Calculated properties

We ran transition-state theory on rev-vdW-DF2//r2SCAN+rVV10 on the reaction Mo(MeCp)(CO)2(NO) → Mo(MeCp)(CO)(NO)* + CO (Mo(MeCp)(CO)2(NO) = dicarbonyl(methylcyclopentadienyl)(nitrosyl)molybdenum) at a full inhibitor layer of bis(dimethylamino)dimethylsilane (bound by SiMe2(NMe2)2 + H* → SiC4H12N* + C2H7N; 1.8 per nm²) on amorphous Al2O3 with 7.2 OH per 100 Å² of surface (10 Pa gas pressure, 1.11 nm² cell) (remark: not checked against measurements; an unconfirmed saddle; one patch of a glass that a learned potential made; the slab has a lower form; with estimated vibrations) and found that its lg(k/s⁻¹) for the reaction starting from the adsorbed state, 250 °C is -9.4.